Simulation summary

With r²SCAN, we obtain for Cr$_{2}$Mn$_{2}$NiSe$_{6}$ in #146 a largest atom-resolved magnetic moment of 4.24 Bohr magnetons, a magnetic polarization J of 0.22 T and an E(lowest non-FM order) − E(FM) of -11 meV per magnetic atom.
Calculations on CrLi$_{2}$O$_{3}$ in #71 with r2SCAN+U yield a largest atom-resolved magnetic moment of 1.81 Bohr magnetons, a magnetic polarization J of 0.48 T, a magnitude of the spin polarisation of the Fermi-level density of states of 100 % and an E(lowest non-FM order) − E(FM) of 6 meV per magnetic atom.
Calculations on Mn$_{2}$SrF$_{6}$ in #12 with r2SCAN+U yield a largest atom-resolved magnetic moment of 4.19 Bohr magnetons, a magnetic polarization J of 0.00 T and an E(lowest non-FM order) − E(FM) of -6.4 meV per magnetic atom.
Calculations on Mn$_{2}$Mg$_{3}$LiTe$_{6}$ in #115 with r²SCAN (remark: the magnetic order is undecided) yield a largest atom-resolved magnetic moment of 4.30 Bohr magnetons, a magnetic polarization J of 0.27 T, a magnitude of the spin polarisation of the Fermi-level density of states of 100 % and an E(lowest non-FM order) − E(FM) of 0.0 meV per magnetic atom.
With r2SCAN+U, we obtain for Fe5F12 in Cmmm (remark: the magnetic order is undecided) a largest atom-resolved magnetic moment of 4.03 Bohr magnetons, a magnetic polarization J of 0.32 T and an E(lowest non-FM order) − E(FM) of -36 meV per magnetic atom.
Calculations on ilmenite MnCoO$_{3}$ with PBE yield a largest atom-resolved magnetic moment of 2.34 Bohr magnetons, a magnetic polarization J of 0.00 T, a magnitude of the spin polarisation of the Fermi-level density of states of 100 % and an E(lowest non-FM order) − E(FM) of -85 meV per magnetic atom. Measurements on it find a saturation magnetisation of 0.161 T (ilmenite, 298 K).
With r2SCAN+U, we obtain for NiCuNa$_{2}$O$_{4}$ in #10 (remark: the magnetic order is undecided) a largest atom-resolved magnetic moment of 1.00 Bohr magnetons, a magnetic polarization J of 0.14 T and an E(lowest non-FM order) − E(FM) of 0.0 meV per magnetic atom.
Calculations on Ni$_{5}$Ca in #191 with r²SCAN yield a largest atom-resolved magnetic moment of 0.62 Bohr magnetons, a magnetic polarization J of 0.37 T, a magnitude of the spin polarisation of the Fermi-level density of states of 69 % and an E(lowest non-FM order) − E(FM) of 30 meV per magnetic atom.
Calculations on FeMn$_{5}$Ge$_{2}$ in #115 with r2SCAN+rVV10 yield a largest atom-resolved magnetic moment of 3.52 Bohr magnetons, a magnetic polarization J of 0.37 T, a magnitude of the spin polarisation of the Fermi-level density of states of 21 % and an E(lowest non-FM order) − E(FM) of -111 meV per magnetic atom.
With r²SCAN, we obtain for AgPd$_{6}$Gd in #123 (remark: the magnetic order is undecided) a largest atom-resolved magnetic moment of 7.01 Bohr magnetons, a magnetic polarization J of 0.00 T, a magnitude of the spin polarisation of the Fermi-level density of states of 0.0 % and an E(lowest non-FM order) − E(FM) of -1 meV per magnetic atom.
Calculations on CuRbF$_{4}$ in #140 with r²SCAN yield a largest atom-resolved magnetic moment of 1.10 Bohr magnetons, a magnetic polarization J of 0.00 T and an E(lowest non-FM order) − E(FM) of -219 meV per magnetic atom.
Calculations on MoLi$_{3}$Br$_{6}$ in #155 with r2SCAN+D4 yield a largest atom-resolved magnetic moment of 1.87 Bohr magnetons, a magnetic polarization J of 0.00 T and an E(lowest non-FM order) − E(FM) of -504.8 meV per magnetic atom.